Calculated properties

formula	symmetry	system	functional	remark	result
alpha-quartz silica	-	substitutional aluminum on the silicon site (Al_{Si}), charge -1, C2 symmetry, atom: the defect's Al, with 4 O as neighbours	HSE06 at r2SCAN's lattice	-	Einstein wavenumber ν̃_E in the stiffest direction with the remaining atoms held fixed 581 cm-1
amorphous InGaZnO4 with 6.9 OH/nm²	-	reaction O-H* + MoO2Cl2 → O-MoOCl2(OH)*, 10 Pa gas pressure, 1.16 nm² cell	transition-state theory on r2SCAN+rVV10	this method missed its lab check on sticking probabilities; a lower path may exist; one patch of a glass that a learned potential made; the adsorbed molecule has a nearly broken bond; the product can fall back, so it assumes a further step that takes 1 s; the slab has a lower form; with estimated vibrations	log10 of the net turnover frequency in s⁻¹ at 150 °C, neglecting competing reactions -2.6; log10 of the net turnover frequency in s⁻¹ at 250 °C, neglecting competing reactions -1.7; log10 of the net turnover frequency in s⁻¹ at 350 °C, neglecting competing reactions -1.1; log10 of the net turnover frequency in s⁻¹ at 450 °C, neglecting competing reactions -2.0
gaseous ZrF4(AsH3)	-	name: (arsine)tetrafluorozirconium	r2SCAN-D4//ωB97X-D3(BJ)	not checked against measurements	vertical ionization energy 11.04 eV; IE_ad (cation made up of loosely associated fragments) 9.51 eV; EA_adiab 0.58 eV; anion VDE 1.47 eV
tetragonal Ca1 Ni2 P2	I4/mmm	(100) surface orientation, in-plane transport direction orthogonal to [010], no grain boundaries, purely diffuse surface scattering	r2SCAN + a Boltzmann size-effect model	not checked against measurements; its bulk resistivity comes from a calculation that missed its lab check	ρ_film (5 nm, 295 K) 16.7 uOhm cm; ρ_film (10 nm, 295 K) 13.3 uOhm cm; ρ_film (20 nm, 295 K) 11.3 uOhm cm
isolated neutral Kr–Rb atom pair	-	lowest state found, referenced to the free atoms	scalar-relativistic LDA	not checked against measurements	pair potential V(r) at r = 3.5 Å -0.028 eV; pair potential V(r) at r = 3.75 Å -0.041 eV
C2 adsorbed on the Mo(111) surface	-	-	RPBE//rev-vdW-DF2	the same calculation in rev-vdW-DF2 missed its lab check	formation energy relative to CH4(g) and H2(g) 2.21 eV
KHg	P-1	r2SCAN structure, axes a < b < c	LAK + Boltzmann transport with a constant relaxation time	the same calculation in r2SCAN missed its lab check on Hall coefficients for a constant mean free path; a component's sign depends on the scattering that is assumed; so anisotropic that a polycrystal's value can lie far from the mean	low-field ordinary Hall constant at 295 K, averaged over field directions (positive if hole-like) -9.29 ×10⁻¹⁰ m³/C
amorphous In-Zn oxide (In:Zn = 5:1)	-	O atom (bonded to 3 In; 3.11 Å from the defect) at an O vacancy holding one H (charge +1; as H on metal; the missing O was bonded to 3 In; nearest metals In at 2.1 Å, In at 2.3 Å, In at 2.5 Å, In at 3.1 Å and In at 3.2 Å)	r2SCAN meta-GGA	not checked against measurements; a learned potential made the glass; without the cell's charged background, about 0.2 eV higher per unit of positive charge; with the core hole its sign may differ	initial-state O 1s core-level binding energy shift relative to the O average in the defect-free film -0.22 eV; initial-state O 1s core-level binding energy shift relative to the same atom in the defect-free structure 0.16 eV
substitutional Cl on the O site in amorphous In-Ga-O (In:Ga = 3:1)	-	EF at the conduction band edge, referenced to half the total energies of Cl2 and O2	HSE06 hybrid DFT	a learned potential made the glass; not checked against measurements; some sites trap no further electrons	standard deviation of the formation energy over sites, charge state +1 0.37 eV
elementary step SiH2I2* → SiH2I* + I* on Si-terminated MoSi2(10-11) (hexagonal phase)	-	-	harmonic transition-state theory on RPBE//rev-vdW-DF2	the surface itself rearranges; the reactant is unbound in this method, so this means little	200 °C forward rate constant, log10(k/s⁻¹) 5.9; 300 °C forward rate constant, log10(k/s⁻¹) 7.0; 400 °C forward rate constant, log10(k/s⁻¹) 7.8
isolated neutral H–Mg atom pair	-	lowest state found, referenced to the free atoms	scalar-relativistic CCSD(T)	not checked against measurements	pair potential V(r) at r = 1.2 Å 1.041 eV; pair potential V(r) at r = 1.3 Å -0.006 eV; pair potential V(r) at r = 1.4 Å -0.670 eV
lone rhodium adatom at a B step on Rh(111) whose edge has magnesium in every second site	-	-	GGA-PBEsol	the adatom is metastable, as it's lower once it enters or rearranges the surface; the added element's arrangement is assumed	distance to the closest Rh atom at the foot of the step 2.47 Å; Bader net atomic charge at the bottom of the step -0.26 e; absolute Hirshfeld spin moment at the foot of the step 0.00 Bohr magnetons